{"formula": "reaction Ru(C6H6)(chd)(g) + 12 HCOOH(g) → Ru(s) + 24 CO(g) + 19 H2(g)", "case": "chd: 1,3-cyclohexadiene", "xc": "ωB97M(2) with measured sublimation enthalpies", "remark": "the same calculation in ωB97M-V missed its lab check", "ΔHr at 298 K [eV]": 17.70}
{"formula": "reaction 3 Mo(C6H6)2(g) + 1/2 Si2H6(g) → Mo3Si(s) + 6 C6H6(g) + 3/2 H2(g)", "xc": "ωB97M-V with measured sublimation enthalpies and rev-vdW-DF2's formation energy of the solid", "remark": "this method missed its lab check", "ΔHr at 298 K [eV]": -7.98}
{"formula": "reaction 2 MoOCl3(g) + 2 SiH4(g) → Mo(s) + MoO2Cl2(g) + 2 SiCl2(g) + 4 H2(g)", "xc": "ωB97M(2) with measured sublimation enthalpies", "remark": "the same calculation in ωB97M-V missed its lab check", "ΔHr at 298 K [eV]": -0.46}
{"formula": "reaction MoI4(g) + Si3H8(g) → MoSi2(s) + SiI4(g) + 4 H2(g)", "xc": "ωB97M(2) with measured sublimation enthalpies and rev-vdW-DF2's formation energy of the solid", "remark": "the same calculation in ωB97M-V missed its lab check", "ΔHr at 298 K [eV]": -4.36}
{"formula": "the reaction 13/3 AlH3(N(CH3)3)(g) + TiBr4(g) → Al3Ti(s) + 4/3 AlBr3(g) + 13/3 N(CH3)3(g) + 13/2 H2(g)", "xc": "ωB97M-V with measured sublimation enthalpies and rev-vdW-DF2's formation energy of the solid", "remark": "this method missed its lab check", "ΔHr at 298 K [eV]": -1.40}
{"formula": "the reaction Rh(CH2CHCH2)3(g) + 9/2 N2H4(g) → Rh(s) + 9 HCN(g) + 12 H2(g)", "xc": "CCSD(T) with measured sublimation enthalpies", "ΔHr at 298 K [eV]": 5.17}
{"formula": "reaction WOCl4(g) + 5/2 Si2H6(g) → WSi2(s) + 2 SiCl2(g) + SiO(g) + 15/2 H2(g)", "xc": "ωB97M(2) with measured sublimation enthalpies and rev-vdW-DF2's formation energy of the solid", "remark": "the same calculation in ωB97M-V missed its lab check", "ΔHr at 298 K [eV]": 0.31}
{"formula": "reaction Pt(CH3)2(cod)(g) + SiH4(g) → PtSi(s) + 2 CH2CHCCH(g) + 4 H2(g) + 2 CH3(g)", "case": "cod: 1,5-cyclooctadiene", "xc": "ωB97M(2) with measured sublimation enthalpies and rev-vdW-DF2's formation energy of the solid", "remark": "the same calculation in ωB97M-V missed its lab check", "ΔHr at 298 K [eV]": 6.60}